Simulation summary

compound; space group; system; functional; net spin moment [μB/atom]; lab value
scandium mononitride; -; (001)-cut slab, around 14 angstroms thick, outermost scandium swapped out for titanium; WC; 0.00; -
NiAs-type CrTe; P63/mmc; -; r2SCAN meta-GGA; 1.98; saturation moment per atom = 1.2 μB (hexagonal pyrrhotite structure, 0 K)
Co3Pt2Cu3Al8; Pmm2; -; DFT-LDA; 0.03; -
Ag; -; (111) film, about 9 Å thick, with Fe for the outermost Ag; WC; 1.53; -
Fe2CoNi; Cmcm; (001) surface, 4.1 Å film; DFT-LDA; 1.99; -
hexagonal CoCu (112̄0); P6̄m2, no. 187; 5.0 Å thin film; GGA-PBE; 0.88; -
rhombohedral FeNiC₂O₆; R3̄, no. 148; -; r2SCAN meta-GGA; 0.60; -
orthorhombic MnCoSi (010); Pnma, no. 62; 5.4 Å thin film; DFT-LDA; 1.22; -